{"formula": "bradleyite (Na₃Mg(CO₃)(PO₄))", "xc": "DFT (r2SCAN)", "average Bader volume of Na [Å³]": 8.4, "average Bader volume of Mg [Å³]": 4.8, "average Bader volume of C [Å³]": 3.5, "average Bader volume of P [Å³]": 2.8, "average Bader volume of O [Å³]": 16.1}
{"formula": "Sc₃Si₂", "sg": "P4/mbm, tetragonal", "xc": "DFT (r2SCAN)", "reflectivity (450 nm) [%]": 47, "reflectivity (550 nm) [%]": 50, "reflectivity (633 nm) [%]": 46, "reflectivity (650 nm) [%]": 46}
{"formula": "CrIrCl₆", "sg": "C2, monoclinic", "xc": "hybrid DFT (HSE06)", "calculated minimum direct band gap [eV]": 2.93, "calculated band gap including spin-orbit coupling [eV]": 2.73}
{"formula": "NiCrTeO6", "sg": "P-31c", "xc": "r2SCAN+U", "electric field gradient Vzz at Ni [×10²¹ V/m²]": -0.18, "ηQ(Ni)": 0.00, "abs(CQ) for Ni [MHz]": 0.720, "highest-frequency Ni NQR line [MHz]": 0.360, "electric field gradient Vzz at Cr [×10²¹ V/m²]": 9.54, "ηQ(Cr)": 0.00}
{"formula": "C₁₂H₁₂CuN₁₀O₂", "sg": "P2₁/c, monoclinic", "xc": "r2SCAN+rVV10", "fully spin-polarised energy range at the top of the valence band [eV]": 0.29, "spin splitting between the conduction band edges [eV]": 0.86}
{"formula": "BaRhS2", "sg": "Cmcm", "xc": "r2SCAN+rVV10", "ΔEf [eV atom⁻¹]": -1.41}
{"formula": "YCu₂GaGe", "sg": "P4/nmm, tetragonal", "xc": "DFT (r2SCAN)", "remark": "metallic, and in good metals electrons carry most of the heat", "K/μ": 1.90, "longitudinal speed of sound [km s⁻¹]": 5.12, "shear wave velocity [km s⁻¹]": 2.85, "average speed of sound [km s⁻¹]": 3.17, "Debye temperature θD [K]": 370, "lower limit of lattice thermal conductivity [W m⁻¹ K⁻¹]": 0.92}
{"formula": "Sc₃Pt₂Zn₃", "sg": "P-62m, hexagonal", "xc": "DFT (r2SCAN)", "L*": 81, "CIELAB a*": -5, "CIELAB b*": 5, "C* (CIELAB color)": 8}